formula  symmetry  theory  formation energy [eV/atom]
CsRbAu2  I41/acd  r2SCAN  -0.29
InMo2N5Th  #11  r2SCAN  -0.79
Lu4O5  #5  r2SCAN  -3.51
LaAuO3  Pnma  HSE06  -1.81